[ωB97M-V//r2SCAN+rVV10] methylated amorphous SiO2 (a model of SiOCH), with 2.8 Si-CH3 and 1.4 OH per nm², reaction CH3O3S* + H* → MeSO3H at a full inhibitor layer of methanesulfonic acid (bound by MeSO3H + OH* → CH3SO3* + H2O; 0.7 per nm²), 1.45 nm² cell (remark: r2SCAN+rVV10 missed its lab check on layers' densities and losses; a lower path may exist; one patch of a glass that a learned potential made; the products lie above the transition state; the saddle may be that of another motion; the slab may have a lower form): activation energy = 1.06 eV
[rev-vdW-DF2] reaction RuI* → Ru* + I* on Ru/Si-terminated CsCl-type RuSi(110): TS Ru···I distance (bond cleavage) = 3.96 angstrom, absolute value of the transition-state imaginary frequency, frozen slab = 36 cm⁻¹, q_ads(TS), net Bader charge = -0.93 e, zero-point energy correction to the forward activation energy = -0.01 eV